First-principles data

the gas-phase dissociative ionization e⁻ + Fe(C2Me2)(CO)4 → Fe(CO)4 + MeC≡CMe⁺ + 2 e⁻, C2Me2: 2-butyne by r2SCAN-D4//ωB97X-D3(BJ) (remark: not checked against measurements; the double hybrid and the other functionals disagree; a ground state's spin is unsure) -> thermodynamic threshold (T = 0 K) 10.25 eV
gas-phase dissociative ionization e⁻ + MoF5(hmds) → MoF4(hmds)⁺ + F + 2 e⁻, hmds: bis(trimethylsilyl)amido by B2GP-PLYP-D3(BJ)//ωB97X-D3(BJ) (remark: not checked against measurements) -> thermodynamic threshold (T = 0 K) 10.76 eV
gas-phase dissociative ionization e⁻ + NbHEt4 → NbEt4⁺ (rearranged) + H + 2 e⁻ by PBE0-D3(BJ)//ωB97X-D3(BJ) (remark: not checked against measurements) -> thermodynamic threshold (T = 0 K) 7.88 eV
the gas-phase dissociative ionization e⁻ + WOCl4(py) → WOCl4⁺ + pyridine + 2 e⁻, py: pyridine by ωB97M-V//ωB97X-D3(BJ) (remark: not checked against measurements) -> thermodynamic threshold (T = 0 K) 11.44 eV
gas-phase ion-pair formation e⁻ + InMe2(NMe2) → InMe2⁻ + NMe2⁺ (rearranged) + e⁻ by ωB97M-V//ωB97X-D3(BJ) (remark: not checked against measurements) -> thermodynamic threshold (T = 0 K) 7.22 eV
gas-phase dissociative electron attachment e⁻ + TeMe(OSiMe3) → Te(OSiMe3) + CH3⁻ by PBE0-D3(BJ)//ωB97X-D3(BJ) (remark: not checked against measurements) -> thermodynamic threshold (T = 0 K) 2.29 eV
gas-phase dissociative ionization e⁻ + SiCl3(hfac) → SiCl3⁺ + hfac + 2 e⁻, hfac: hexafluoroacetylacetonato by PBE0-D3(BJ)//ωB97X-D3(BJ) (remark: not checked against measurements) -> thermodynamic threshold (T = 0 K) 11.94 eV
the gas-phase dissociative ionization e⁻ + NbF5(NHMe2) → NbF4(NHMe2)⁺ + F + 2 e⁻ by ωB97M-V//ωB97X-D3(BJ) (remark: not checked against measurements) -> thermodynamic threshold (T = 0 K) 12.39 eV
polar dissociation of an isolated Zn(SiCl₃)Cl molecule to ZnCl⁻ and SiCl₃⁺ by electron impact by CCSD(T)//ωB97X-D3(BJ) (remark: not checked against measurements) -> thermodynamic threshold (T = 0 K) 8.85 eV
gas-phase ion-pair formation e⁻ + AsCl2(OtBu) → AsCl(OtBu)⁺ + Cl⁻ + e⁻ by CCSD(T)//ωB97X-D3(BJ) (remark: not checked against measurements) -> thermodynamic threshold (T = 0 K) 7.17 eV
the gas-phase ion-pair formation e⁻ + MoCl5(thf) → MoCl5⁻ + THF⁺ + e⁻, thf: tetrahydrofuran by B2GP-PLYP-D3(BJ)//ωB97X-D3(BJ) (remark: not checked against measurements) -> thermodynamic threshold (T = 0 K) 6.32 eV
gas-phase dissociative electron attachment e⁻ + La(NH2)(OEt)2 → La(OEt)2 + NH2⁻ by B2GP-PLYP-D3(BJ)//ωB97X-D3(BJ) (remark: not checked against measurements) -> thermodynamic threshold (T = 0 K) 3.15 eV
gas-phase dissociative ionization e⁻ + Cu(nacnac)(OH2) → Cu(OH2) + nacnac⁺ (rearranged) + 2 e⁻, nacnac: N,N'-dimethyl-2,4-pentanediiminato by r2SCAN-D4//ωB97X-D3(BJ) (remark: not checked against measurements) -> thermodynamic threshold (T = 0 K) 8.27 eV
gas-phase dissociative ionization e⁻ + SnH3(OSiMe3) → SnH3 + OSiMe3⁺ (rearranged) + 2 e⁻ by CCSD(T)//ωB97X-D3(BJ) (remark: not checked against measurements) -> thermodynamic threshold (T = 0 K) 10.19 eV
gas-phase dissociative electron attachment e⁻ + NbCl4(OSiMe3) → NbCl3(OSiMe3)⁻ + Cl by PBE0-D3(BJ)//ωB97X-D3(BJ) (remark: not checked against measurements) -> thermodynamic threshold (T = 0 K) 1.33 eV
gas-phase ion-pair formation e⁻ + Zn(dmp)2 → Zn(dmp)⁻ (rearranged) + dmp⁺ (rearranged) + e⁻, dmp: 3-dimethylaminopropyl by B2GP-PLYP-D3(BJ)//ωB97X-D3(BJ) (remark: not checked against measurements) -> thermodynamic threshold (T = 0 K) 7.77 eV
the gas-phase dissociative electron attachment e⁻ + Ni(allyl)(hfac) → Ni(hfac)⁻ + allyl, hfac: hexafluoroacetylacetonato by B2GP-PLYP-D3(BJ)//ωB97X-D3(BJ) (remark: not checked against measurements; the double hybrid and the other functionals disagree; a ground state's spin is unsure; spin-contaminated; an electronic state is unsure) -> thermodynamic threshold (T = 0 K) 2.11 eV
the gas-phase dissociative ionization e⁻ + Y(NCO)3 → Y(NCO)2 + NCO⁺ + 2 e⁻ by CCSD(T)//ωB97X-D3(BJ) (remark: not checked against measurements) -> thermodynamic threshold (T = 0 K) 17.03 eV
gas-phase dissociative electron attachment e⁻ + AsMe2(tBu) → AsMe(tBu) + CH3⁻ by ωB97M-V//ωB97X-D3(BJ) (remark: not checked against measurements) -> thermodynamic threshold (T = 0 K) 2.70 eV
F⁺ fragment ion production via e⁻ + ZrF₄(OH₂) → ZrF₃(OH₂) + F⁺ + 2e⁻ in the gas phase by CCSD(T)//ωB97X-D3(BJ) (remark: not checked against measurements) -> thermodynamic threshold (T = 0 K) 24.10 eV
the gas-phase dissociative ionization e⁻ + AsCl2(OiPr) → AsCl2 + OiPr⁺ (rearranged) + 2 e⁻ by B2GP-PLYP-D3(BJ)//ωB97X-D3(BJ) (remark: not checked against measurements) -> thermodynamic threshold (T = 0 K) 8.92 eV
gas-phase dissociative ionization e⁻ + SeH(hmds) → Se(hmds)⁺ + H + 2 e⁻, hmds: bis(trimethylsilyl)amido by r2SCAN-D4//ωB97X-D3(BJ) (remark: not checked against measurements; a ground state's spin is unsure) -> thermodynamic threshold (T = 0 K) 9.98 eV
gas-phase dissociative ionization e⁻ + PtCp2 → PtCp + Cp⁺ + 2 e⁻ by r2SCAN-D4//ωB97X-D3(BJ) (remark: not checked against measurements) -> thermodynamic threshold (T = 0 K) 11.45 eV
the gas-phase ion-pair formation e⁻ + MnCp(CO)2(CNMe) → Mn(CO)2(CNMe)⁺ + Cp⁻ + e⁻, CNMe: methyl isocyanide by r2SCAN-D4//ωB97X-D3(BJ) (remark: not checked against measurements; the double hybrid and the other functionals disagree) -> thermodynamic threshold (T = 0 K) 9.16 eV
the gas-phase dissociative ionization e⁻ + W(vtms)(CO)4 → W(vtms)(CO)3 + CO⁺ + 2 e⁻, vtms: vinyltrimethylsilane by r2SCAN-D4//ωB97X-D3(BJ) (remark: not checked against measurements) -> thermodynamic threshold (T = 0 K) 15.51 eV
gas-phase dissociative electron attachment e⁻ + AsMe2(NEtMe) → AsMe(NEtMe) + CH3⁻ by B2GP-PLYP-D3(BJ)//ωB97X-D3(BJ) (remark: not checked against measurements) -> thermodynamic threshold (T = 0 K) 2.57 eV
the gas-phase dissociative ionization e⁻ + Pt(MeCp)HMe2 → PtHMe2⁺ + MeCp + 2 e⁻ by ωB97M-V//ωB97X-D3(BJ) (remark: not checked against measurements) -> thermodynamic threshold (T = 0 K) 10.30 eV
gas-phase dissociative electron attachment e⁻ + PdH(hfac) → Pd(hfac) + H⁻, hfac: hexafluoroacetylacetonato by ωB97M-V//ωB97X-D3(BJ) (remark: not checked against measurements) -> thermodynamic threshold (T = 0 K) 1.30 eV
gas-phase ion-pair formation e⁻ + Pd(OH)(Me-amd) → Pd(Me-amd)⁺ + OH⁻ + e⁻, Me-amd: N,N'-dimethylacetamidinato by ωB97M-V//ωB97X-D3(BJ) (remark: not checked against measurements) -> thermodynamic threshold (T = 0 K) 7.80 eV
gas-phase dissociative electron attachment e⁻ + BMe2(SiMe3) → BMe2⁻ + SiMe3 by CCSD(T)//ωB97X-D3(BJ) (remark: not checked against measurements) -> thermodynamic threshold (T = 0 K) 3.50 eV
gas-phase dissociative ionization e⁻ + MgCp(NEt2) → Mg(NEt2) + Cp⁺ + 2 e⁻ by r2SCAN-D4//ωB97X-D3(BJ) (remark: not checked against measurements) -> thermodynamic threshold (T = 0 K) 11.66 eV
the gas-phase ion-pair formation e⁻ + FeCpH(CO) → FeCpH⁻ + CO⁺ + e⁻ by CCSD(T)//ωB97X-D3(BJ) (remark: not checked against measurements; some of this molecule's thresholds have a large triples correction) -> thermodynamic threshold (T = 0 K) 14.30 eV